Calculations on ScRuRhSb [F-43m] with r²SCAN yield an electron occupation of the 3d subshell per scandium atom of 1.9, an occupied Sc 3d band center relative to the Fermi level of -2.95 eV, an electron occupation of the 4d subshell per ruthenium atom of 7.6, an occupied Ru 4d band center relative to the Fermi level of -2.53 eV, an electron occupation of the 4d subshell per rhodium atom of 8.5 and an occupied Rh 4d band center relative to the Fermi level of -3.20 eV. With r²SCAN, we obtain for Sc2InC [P63/mmc] a real part ε<sub>1</sub> of the complex permittivity for 633 nm light of 0.28 and an Im(ε) at 633 nm of 12. Calculations on InPdPt<sub>2</sub> [I-4m2] with r²SCAN yield a free-carrier plasma energy without interband screening of 5.13 eV, a minimum unscreened plasma energy over polarizations of 4.54 eV, a −ε′/ε″ (633 nm) of 0.19, an α<sub>s</sub> (opaque sample) of 38 %, a visible light transmittance of a 10 nm film of 21 % and a hyperbolic window width of 0.00 eV. With r2SCAN+U, we obtain for CoNaH<sub>2</sub>BP<sub>2</sub>O<sub>9</sub> [P2<sub>1</sub>/c] a calculated energy gap of 3.81 eV. Calculations on PdIrTi<sub>4</sub> [P4/mmm] with r²SCAN yield a C<sub>11</sub> of 279 GPa, a C<sub>12</sub> of 114 GPa, a C<sub>13</sub> of 142 GPa, a C<sub>33</sub> of 192 GPa, a C<sub>44</sub> of 106 GPa and a C<sub>66</sub> of 87.8 GPa. Calculations on KRuP [P4/nmm] with r2SCAN+rVV10 yield an optical absorption per unit volume of a small spherical particle in water between 400 and 700 nm of 19 μm²/μm³ and an optical absorption per unit volume of a small spherical particle in water between 700 and 1350 nm of 11 μm²/μm³. Calculations on CuRh<sub>2</sub>Sc<sub>3</sub> [P4/mmm] with r²SCAN yield a C<sub>11</sub> of 209 GPa, a C<sub>12</sub> of 85.5 GPa, a C<sub>13</sub> of 93.7 GPa, a C<sub>33</sub> of 182 GPa, a C<sub>44</sub> of 54.0 GPa and a C<sub>66</sub> of 50.6 GPa. Calculations on CaIr4Ge6 [I-42m] with r²SCAN yield a volume per atom of 17.8 Å3/atom.